Compound & Space group & System & experiment & Functional & Result \\
\hline
orthorhombic Ca2Si & Pnma & - & density 2.12 g/cm³ (X-ray) & r2SCAN & mass density 2.18 g cm⁻³; energy of cohesion 3.49 eV atom⁻¹ \\
Cs$_{2}$K$_{8}$U$_{5}$O$_{20}$ & P$\bar{1}$, No. 2 & no spin & - & r2SCAN+rVV10 & mass density 5.48 g cm⁻³; energy of cohesion 5.60 eV atom⁻¹ \\
ThMn$_{2}$Al$_{5}$ & Immm, No. 71 & - & - & r2SCAN & mass density 5.53 g cm⁻³; energy relative to the most stable decomposition products 107 meV atom⁻¹; energy of cohesion 4.06 eV atom⁻¹; Fermi-level density of states 0.47 per eV per atom \\
BaAgCoF$_{6}$ & F$\bar{4}$3m, No. 216 & - & - & r2SCAN+U & mass density 5.64 g cm⁻³; energy relative to the most stable decomposition products 24 meV atom⁻¹ \\
Na$_{4}$Li$_{2}$W$_{3}$O$_{12}$ & C2/c, No. 15 & - & - & r2SCAN & mass density 5.63 g cm⁻³; energy relative to the most stable decomposition products 43 meV atom⁻¹; energy of cohesion 5.44 eV atom⁻¹ \\
LiCaCd & Imma, No. 74 & - & - & r2SCAN & mass density 3.51 g cm⁻³; energy relative to the most stable decomposition products 3 meV atom⁻¹; energy of cohesion 1.83 eV atom⁻¹; Fermi-level density of states 0.59 per eV per atom \\
PtTl$_{2}$ & I4/mcm, No. 140 & - & - & r2SCAN & mass density 14.76 g cm⁻³; energy relative to the most stable decomposition products 11 meV atom⁻¹; Fermi-level density of states 0.34 per eV per atom \\
SrSbH & P2$_{1}$/m, No. 11 & - & - & r2SCAN+rVV10 & mass density 4.55 g cm⁻³; energy of cohesion 3.04 eV atom⁻¹; Fermi-level density of states 0.132 per eV per atom \\
HgPb$_{5}$Bi$_{2}$ & Pmm2, No. 25 & - & - & r2SCAN+rVV10 & mass density 11.26 g cm⁻³; energy relative to the most stable decomposition products 46 meV atom⁻¹; energy of cohesion 2.60 eV atom⁻¹; Fermi-level density of states 0.55 per eV per atom \\
Rb$_{4}$BeP$_{2}$ & R$\bar{3}$m, No. 166 & - & - & r2SCAN+rVV10 & mass density 2.77 g cm⁻³; energy relative to the most stable decomposition products -62 meV atom⁻¹; energy of cohesion 2.53 eV atom⁻¹ \\
CsBr$_{2}$F & P4mm, No. 99 & - & - & r2SCAN+rVV10 & mass density 4.02 g cm⁻³; energy of cohesion 2.67 eV atom⁻¹ \\
Ra$_{3}$Pd$_{2}$AgCd$_{3}$ & P$\bar{6}$2m, No. 189 & - & - & r2SCAN & mass density 8.30 g cm⁻³; energy of cohesion 2.42 eV atom⁻¹; Fermi-level density of states 0.496 per eV per atom \\
LaSi3N5 & P212121 & - & - & r2SCAN & mass density 4.56 g cm⁻³; energy relative to the most stable decomposition products -12 meV atom⁻¹; energy of cohesion 6.13 eV atom⁻¹ \\
Na4Al3BS8 & C2 & - & - & r2SCAN+rVV10 & mass density 2.23 g cm⁻³; energy of cohesion 4.18 eV atom⁻¹ \\
Os$_{2}$B$_{3}$ & Cmcm, No. 63 & - & Os2B3 (hexagonal, P63/mmc): density 14.48 g/cm³ (theoretical density from lattice) & r2SCAN & mass density 14.59 g cm⁻³; energy relative to the most stable decomposition products 682 meV atom⁻¹; energy of cohesion 6.55 eV atom⁻¹; Fermi-level density of states 0.41 per eV per atom \\
NaBa(CO$_{3}$)F & P$\bar{6}$m2, No. 187 & - & - & r2SCAN & mass density 3.98 g cm⁻³; energy relative to the most stable decomposition products 30 meV atom⁻¹; energy of cohesion 5.44 eV atom⁻¹ \\
Na2Ca3AuSb3 & Amm2 & - & - & LAK & mass density 4.81 g cm⁻³ \\
RaTeI & P2$_{1}$/c, No. 14 & - & - & r2SCAN+rVV10 & mass density 6.33 g cm⁻³; energy relative to the most stable decomposition products -7 meV atom⁻¹; energy of cohesion 3.60 eV atom⁻¹ \\
AgFeSe2 & Pmc21 & - & - & r2SCAN+rVV10 & mass density 5.67 g cm⁻³; energy of cohesion 3.65 eV atom⁻¹ \\
GaPO4 & I-4 & - & GaPO4 (trigonal (quartz form), P3121): density 3.54 g/cm³ (X-ray density) & r2SCAN & mass density 3.07 g cm⁻³; energy relative to the most stable decomposition products 7 meV atom⁻¹; energy of cohesion 5.24 eV atom⁻¹ \\
KBiO$_{2}$ & C2/c, No. 15 & - & - & r2SCAN+rVV10 & mass density 6.31 g cm⁻³; energy relative to the most stable decomposition products -46 meV atom⁻¹; energy of cohesion 3.84 eV atom⁻¹ \\
CdAs$_{2}$ & I4$_{1}$22, No. 98 & - & density 5.86 g/cm³ (293 K) & r2SCAN & mass density 5.71 g cm⁻³; energy relative to the most stable decomposition products -31 meV atom⁻¹; energy of cohesion 2.42 eV atom⁻¹ \\
Sc$_{2}$CCl & P6$_{3}$/mmc, No. 194 & - & - & r2SCAN+rVV10 & mass density 3.66 g cm⁻³; energy of cohesion 5.81 eV atom⁻¹; Fermi-level density of states 0.469 per eV per atom \\
ordered Hg$_{0.25}$Zn$_{0.75}$ & Pnma, No. 62 & - & - & r2SCAN & mass density 9.39 g cm⁻³; energy relative to the most stable decomposition products 76 meV atom⁻¹; energy of cohesion 1.13 eV atom⁻¹; Fermi-level density of states 0.21 per eV per atom \\
Sr$_{7}$Tl$_{6}$Br$_{2}$ & I4/mmm, No. 139 & - & - & r2SCAN & mass density 6.72 g cm⁻³; energy relative to the most stable decomposition products 42 meV atom⁻¹; energy of cohesion 2.70 eV atom⁻¹; Fermi-level density of states 0.37 per eV per atom \\
NaSbBr4 & Pnna & - & - & r2SCAN+rVV10 & mass density 4.07 g cm⁻³; energy relative to the most stable decomposition products 34 meV atom⁻¹; energy of cohesion 2.65 eV atom⁻¹ \\
NaTcSiO$_{6}$ & F$\bar{4}$3m, No. 216 & - & - & r2SCAN & mass density 4.32 g cm⁻³; energy relative to the most stable decomposition products 333 meV atom⁻¹; energy of cohesion 5.09 eV atom⁻¹ \\
ScFeCoSn & F$\bar{4}$3m, No. 216 & - & - & r2SCAN & mass density 7.51 g cm⁻³; energy relative to the most stable decomposition products 290 meV atom⁻¹; energy of cohesion 4.34 eV atom⁻¹; Fermi-level density of states 0.83 per eV per atom \\
Zn$_{3}$(SO$_{4}$)$_{2}$S & C2, No. 5 & - & - & r2SCAN & mass density 3.43 g cm⁻³; energy of cohesion 4.00 eV atom⁻¹ \\
Hf3Ir & I-42m & - & - & r2SCAN & mass density 15.03 g cm⁻³; energy relative to the most stable decomposition products 28 meV atom⁻¹; energy of cohesion 7.13 eV atom⁻¹; Fermi-level density of states 0.95 per eV per atom \\
Lu$_{4}$Nb$_{3}$O$_{12}$(AsO$_{4}$) & P1, No. 1 & - & - & r2SCAN & mass density 7.72 g cm⁻³; energy relative to the most stable decomposition products 0 meV atom⁻¹; energy of cohesion 6.75 eV atom⁻¹ \\
AgZnAsO$_{4}$ & I$\bar{4}$, No. 82 & - & - & r2SCAN & mass density 4.86 g cm⁻³; energy relative to the most stable decomposition products 12 meV atom⁻¹; energy of cohesion 3.88 eV atom⁻¹ \\